* PdWP$_2$ (space group P6$_3$/mmc, no. 194), bismuth replacing phosphorus (Bi$_{\mathrm{P}}$), 1 in 16: HSE substitution energy 2.60 eV
* IrGeSe(001) surface (space group P2$_1$, no. 4), 14.2 Å film: r²SCAN workfunction 4.76 eV
* HfPd$_2$Au(110) surface (space group P4/mmm, no. 123), 9.7 Å film: BLYP density of states within about 0.2 eV of the Fermi energy 0.440 states/eV per atom
* inverse Heusler Mn$_2$FeGa(110) surface (space group F$\bar{4}$3m, no. 216), 4.0 Å film: HSE calculated bandgap 0.00 eV